Simulation summary

Formula  Space group  System  Method  Remark  Result
MnFr2Cl4  I4/mmm  S_Cl (next to 1 Mn), site fraction 1/16  B1WC  -  computed widest DOS gap near the Fermi level EF 2.176 eV; computed energy of the lowest unoccupied state relative to the highest occupied state 1.459 eV; total magnetization of the cell 1 Bohr magnetons; largest local spin magnetic moment μ_spin 4.509 Bohr magnetons
In2SiS  P-4m2  -  HSE06  -  GH 27.36 GPa; E_Hill 70.30 GPa; c11 102.9 GPa; c12 27.50 GPa; c13 42.44 GPa; c33 65.44 GPa
Ag3Fr3Sb2  R-3m  -  PBEsol  -  hole effective mass (harmonic mean over directions) 0.617 m0; GH 6.32 GPa; E_Hill 16.97 GPa; c11 27.09 GPa; c12 11.57 GPa; c13 12.77 GPa
ZrNb3Al2C2  P3m1  (11-20) surface, 7.8 Å film  r2SCAN+rVV10  -  surface energy per unit area 2.74 J/m²
MoCoP2  P6_3/mmc  v_Co⁰, periodic cell with 32 atoms  HSE06  -  DOS near EF (about ±0.4 eV) 0.270 states/eV per atom
Cu2AuPd2  Cmcm  -  EAM (force field)  doubtful: it relaxed to a cell whose proportions differ from the given one's by over 8%  V/N 14.1 Å³ per atom
AlInSrGe2(11-20) surface  P3m1  8.7 Å thick film  r2SCAN  -  mean nearest-neighbor separation 2.707 angstrom; film thickness (nucleus to nucleus) 7.232 angstrom; shortest interatomic distance 2.522 angstrom
Al2IrRu3Ta2(1 1 0) surface  P4mm  10.8 Å thick film  HISS  -  computed band gap Eg 0.00 eV
Bi3SnAu3  R-3  -  r2SCAN  -  V/N 26.7 Å³ per atom
ferberite (iron tungstate)  P2/c  -  HSE06  doubtful  computed band gap Eg 1.84 eV
ReMoTaS6  Cm  freestanding sheet, 2-layer stack  r2SCAN+D3(BJ)  doubtful  electron affinity χ 4.59 eV
Sc3AsTe  P21/m  (100) surface, 19.2 Å film  OFR2  doubtful: it includes the strain energy of another functional's geometry  surface energy per unit area 1.02 J/m²
Mg2BeSeS2  Cm  -  PET-OMAD-S (machine-learned potential)  -  Debye temperature from elastic constants 327.4 K
Nb2Pd2SiGe  Pmn21  -  r2SCAN  -  calculated density 8.935 g/cc; mean nearest-neighbor separation 2.522 angstrom; lattice parameter a 3.777 angstrom; lattice parameter b 6.518 angstrom; unit-cell parameter c 7.540 angstrom; average distance between Si and its 9 nearest neighbours 2.601 angstrom
Rb2CaZn2S4  C2/m  (010) surface, 7.9 Å film  mBEEF  -  computed minimum vertical band gap 2.052 eV
MnTlCs2Cl6(1 1 0) surface  Fm-3m  7.5 Å thick film  r2SCAN+SOC  -  largest local spin magnetic moment μ_spin 3.815 Bohr magnetons; magnitude of the largest atomic orbital magnetic moment 0.005 Bohr magnetons